First-principles data

* Cu$_{9}$Ag (space group P4/m, #83): hybrid DFT (HSE06) electronic density of states near the Fermi level (within about 0.4 eV) 0.222 states/eV per atom
* Al$_{2}$C (space group P$\bar{3}$m1, #164), Sn substitutional on Al (Sn$_{Al}$), 1 in 18: r²SCAN+rVV10 electronic density of states near the Fermi level (within about 0.4 eV) 0.129 states/eV per atom
* Ir$_{4}$MgSr$_{2}$Sb$_{3}$ (space group C222, #21), Pt substitutional on Ir (Pt$_{Ir}$) (site 1 of 3), 1 in 12: vdW-DF3-opt1 electronic density of states near the Fermi level (within about 0.4 eV) 0.563 states/eV per atom
* Sc2Zr6SO (space group Fm-3m): LDA (VWN) electronic density of states near the Fermi level (within about 0.4 eV) 0.855 states/eV per atom
* Zr$_{7}$As$_{4}$ (space group P$\bar{1}$, #2): rMS-RPBEl electronic density of states near the Fermi level (within about 0.4 eV) 0.673 states/eV per atom
* Ni5CuGe2 (space group Pbam), Bi substituting for Ge, 1 in 8: r²SCAN+SOC electronic density of states near the Fermi level (within about 0.4 eV) 0.534 states/eV per atom
* Ag$_{2}$Ca (space group Imma, #74), neutral Ag monovacancy (V$_{Ag}$), 24-atom cell: TASK electronic density of states near the Fermi level (within about 0.4 eV) 0.362 states/eV per atom
* Ba2Mg4AgAuSi2 (space group Amm2): optB86b-vdW electronic density of states near the Fermi level (within about 0.4 eV) 0.435 states/eV per atom